Computed values

| Compound | Space group | System | Functional | Remark | Result |
|---|---|---|---|---|---|
| monoclinic GeTe3 | P21/c | gap: own, wavelength: 589, thickness: 500 | r2SCAN with independent particles and HSEsol's gap, at long wavelengths | - | index of refraction n(λ → ∞) at the independent-particle level 3.79; Δn(ω→0) in the IPA 0.689 |
| trigonal bismuth gallium sulfide (Bi4Ga2S9) | P-3c1 | - | perturbation theory (r2SCAN) | - | high-frequency dielectric constant used as input to AMSET 11.5 |
| orthorhombic SrCaMnTiO6 | Pma2 | - | r2SCAN+U | without LO-TO splitting | highest optical phonon frequency at Γ 861 cm-1 |
| alpha-Al4SiC4 | - | - | r2SCAN meta-GGA | - | largest principal value of the r2SCAN BTE lattice thermal conductivity tensor at 300 K 32.34 W m⁻¹ K⁻¹; lattice thermal conductivity enhancement on isotopic purification at 300 K (r2SCAN) 0.84 % |
| monoclinic nickel manganese vanadium oxide (NiMnV4O12) | C2 | - | Boltzmann equation in r2SCAN+U | without scattering by spins | ratio of maximum to minimum directional lattice thermal conductivity at 300 K from the Boltzmann transport equation with r2SCAN+U 1.83; smallest principal value of the lattice thermal conductivity tensor at 300 K from the Boltzmann transport equation with r²SCAN+U 2.05 W m⁻¹ K⁻¹; isotropically averaged lattice contribution to the thermal conductivity at 300 K (DFT+U, r2SCAN functional) 2.69 W m⁻¹ K⁻¹ |
| Al6S7 | P21/m | - | r2SCAN meta-GGA | - | cell volume per atom 18.6 Å3/atom |
| orthorhombic barium cadmium selenide (BaCdSe2) | Pnma | - | HSE06, on the structure from r2SCAN+rVV10 | - | HSE06 electronic dielectric constant 6.01 |
| trigonal dysprosium manganese oxide (DyMn2O6) | P-31m | - | r2SCAN meta-GGA | - | shear elastic modulus 62 GPa; E-modulus 166 GPa |
| tetragonal ordered CaSn0.5Si0.5As2 | I-4 | - | HSE06 hybrid DFT | - | calculated band gap 1.56 eV |
| CuInTeS | I212121 | - | harmonic phonons in HSE06 (as a correction to r2SCAN's) | - | mean phonon wavenumber at the HSE06 level 146 cm-1; zero-point vibrational energy calculated with HSE06 27.1 meV per atom; lowest phonon frequency at cell-doubling wavevectors (HSE06, negative if imaginary) 40 cm-1; maximum phonon frequency (HSE06) 300 cm-1; one-dimensional root-mean-square displacement of tellurium at 0 K (HSE06) 0.0393 angstrom; ⟨F⟩_Te (HSE06) 126 N/m |
| In3SbTe2 | Immm | (011) surface | r2SCAN+rVV10 | - | work function Φ 4.42 eV |
| cubic zirconium zinc nitride (Zr3Zn3N) | Fd-3m | - | r2SCAN meta-GGA | - | ρ_ph(300 K) along the best-conducting direction (r2SCAN, SOC-corrected where applicable) 127.89 μΩ·cm |